crystal	symmetry	case	method	calculated minimum direct energy gap [eV]
NbTa2AsO10	Pm	at a pressure of 10 GPa	DFT (PBE)	0.862